Calculated properties

Crystal & Symmetry & System & Method & Result \\
\hline
CsRbSn$_{2}$O$_{3}$(10-17) slab & R-3m, rhombohedral & - & r2SCAN meta-GGA & surface energy σ 0.39 J/m2 \\
La$_{2}$Pd$_{2}$S & P-3m1, trigonal & V$_\text{S}^{0}$ center & r2SCAN meta-GGA & total magnetic moment change ΔM upon vacancy formation 0.56 μB \\
Mg6CdMnGa8Al8O32 & P1 & - & PBE0 & average volume per atom 9.8 Å³ per atom \\
half-Heusler HfPtPb & F-43m, cubic & - & HSE06 hybrid DFT & calculated VBM–CBM gap 1.01 eV \\
ScGa3N4 & Pmn21 & - & HSE06 hybrid DFT & calculated direct band gap 3.78 eV; calculated band-gap energy (incl. SOC) 3.78 eV \\
Zr2NbVSi2 & P-4m2 & (110) surface & r2SCAN meta-GGA & surface energy σ 2.32 J/m2 \\
Hf$_{2}$N(120) slab & Pnnm, orthorhombic & - & r2SCAN meta-GGA & surface energy σ 2.40 J/m2 \\
AgC4N3 & Ima2 & - & r2SCAN meta-GGA & r2SCAN high-frequency relative permittivity 3.34 \\
Li$_{2}$BaHfS$_{4}$ & I-42m, tetragonal & P$_\text{S}$ center & the study of a defect (r2SCAN+rVV10, along one configuration coordinate) & acceptor emission bandwidth at RT 0.42 eV; Huang-Rhys factor of the defect 16.6 \\
BeSi4O9 & Ccc2 & - & derived from a search for surface states (r2SCAN) & bulk bandgap retention at the surface with a semilocal functional 99 % \\
Sc7In3S12 & C2/m & - & r2SCAN+rVV10 & calculated VBM–CBM gap 0.79 eV \\
Ge & - & - & HSE06 hybrid DFT & calculated direct band gap 0.87 eV \\